Computed values

Formula  Symmetry  Theory  Result
cubic La<sub>3</sub>Pd<sub>3</sub>Bi<sub>4</sub>  #220  r2SCAN+rVV10  mean Bader basin volume V<sub>Bader</sub> of La 22.8 Å³; mean Bader basin volume V<sub>Bader</sub> of Pd 22.3 Å³; mean Bader basin volume V<sub>Bader</sub> of Bi 31.8 Å³
orthorhombic TaV<sub>3</sub>C<sub>2</sub>  #74  r²SCAN  mean Bader basin volume V<sub>Bader</sub> of Ta 15.2 Å³; mean Bader basin volume V<sub>Bader</sub> of V 10.8 Å³; mean Bader basin volume V<sub>Bader</sub> of C 11.5 Å³
PtAuZn2  Cmmm  r²SCAN  mean Bader basin volume V<sub>Bader</sub> of Pt 19.1 Å³; mean Bader basin volume V<sub>Bader</sub> of Au 18.6 Å³; mean Bader basin volume V<sub>Bader</sub> of Zn 10.8 Å³
orthorhombic Sc<sub>2</sub>Mg<sub>5</sub>Al  #38  r²SCAN  mean Bader basin volume V<sub>Bader</sub> of Sc 16.5 Å³; mean Bader basin volume V<sub>Bader</sub> of Mg 17.8 Å³; mean Bader basin volume V<sub>Bader</sub> of Al 45.5 Å³
orthorhombic Zr<sub>6</sub>FeRh<sub>5</sub>  #65  r²SCAN  mean Bader basin volume V<sub>Bader</sub> of Zr 13.8 Å³; mean Bader basin volume V<sub>Bader</sub> of Fe 17.6 Å³; mean Bader basin volume V<sub>Bader</sub> of Rh 22.0 Å³
tetragonal Ca<sub>2</sub>PtCuN  #123  r²SCAN  mean Bader basin volume V<sub>Bader</sub> of Ca 12.7 Å³; mean Bader basin volume V<sub>Bader</sub> of Pt 33.2 Å³; mean Bader basin volume V<sub>Bader</sub> of Cu 15.6 Å³; mean Bader basin volume V<sub>Bader</sub> of N 14.0 Å³
tetragonal ordered Hf<sub>0.25</sub>Ti<sub>0.75</sub>Pd<sub>3</sub>  #123  r²SCAN  mean Bader basin volume V<sub>Bader</sub> of Hf 12.2 Å³; mean Bader basin volume V<sub>Bader</sub> of Ti 9.7 Å³; mean Bader basin volume V<sub>Bader</sub> of Pd 16.6 Å³
rhombohedral Rb<sub>2</sub>PbBe<sub>2</sub>F<sub>8</sub>  #166  r²SCAN  mean Bader basin volume V<sub>Bader</sub> of Rb 22.3 Å³; mean Bader basin volume V<sub>Bader</sub> of Pb 21.1 Å³; mean Bader basin volume V<sub>Bader</sub> of Be 1.3 Å³; mean Bader basin volume V<sub>Bader</sub> of F 14.8 Å³
hexagonal Ba<sub>5</sub>In<sub>2</sub>Al<sub>3</sub>Sn  #187  r²SCAN  mean Bader basin volume V<sub>Bader</sub> of Ba 31.4 Å³; mean Bader basin volume V<sub>Bader</sub> of In 39.4 Å³; mean Bader basin volume V<sub>Bader</sub> of Al 24.5 Å³; mean Bader basin volume V<sub>Bader</sub> of Sn 63.3 Å³
tetragonal Cr<sub>2</sub>NiRh<sub>5</sub>  #139  r²SCAN  mean Bader basin volume V<sub>Bader</sub> of Cr 9.7 Å³; mean Bader basin volume V<sub>Bader</sub> of Ni 11.4 Å³; mean Bader basin volume V<sub>Bader</sub> of Rh 15.1 Å³
orthorhombic Nb<sub>11</sub>W  #71  r²SCAN  mean Bader basin volume V<sub>Bader</sub> of Nb 17.5 Å³; mean Bader basin volume V<sub>Bader</sub> of W 21.3 Å³
rhombohedral ordered Hf<sub>0.25</sub>Zr<sub>0.75</sub>Mo<sub>2</sub>  #160  r²SCAN  mean Bader basin volume V<sub>Bader</sub> of Hf 15.2 Å³; mean Bader basin volume V<sub>Bader</sub> of Zr 14.8 Å³; mean Bader basin volume V<sub>Bader</sub> of Mo 19.8 Å³
monoclinic C<sub>5</sub>H<sub>5</sub>F<sub>3</sub>N<sub>2</sub>O<sub>3</sub>  #14  r2SCAN+rVV10  mean Bader basin volume V<sub>Bader</sub> of C 6.3 Å³; mean Bader basin volume V<sub>Bader</sub> of H 2.7 Å³; mean Bader basin volume V<sub>Bader</sub> of O 17.8 Å³; mean Bader basin volume V<sub>Bader</sub> of N 13.6 Å³; mean Bader basin volume V<sub>Bader</sub> of F 15.0 Å³
orthorhombic HfZr<sub>2</sub>Co  #62  r²SCAN  mean Bader basin volume V<sub>Bader</sub> of Hf 20.7 Å³; mean Bader basin volume V<sub>Bader</sub> of Zr 18.8 Å³; mean Bader basin volume V<sub>Bader</sub> of Co 21.1 Å³
hexagonal SrAg<sub>2</sub>Au<sub>3</sub>  #191  r²SCAN  mean Bader basin volume V<sub>Bader</sub> of Sr 19.5 Å³; mean Bader basin volume V<sub>Bader</sub> of Ag 19.1 Å³; mean Bader basin volume V<sub>Bader</sub> of Au 23.4 Å³
CsBa2YI8  P2/m  r2SCAN+rVV10  mean Bader basin volume V<sub>Bader</sub> of Cs 40.1 Å³; mean Bader basin volume V<sub>Bader</sub> of Ba 30.8 Å³; mean Bader basin volume V<sub>Bader</sub> of Y 16.1 Å³; mean Bader basin volume V<sub>Bader</sub> of I 57.4 Å³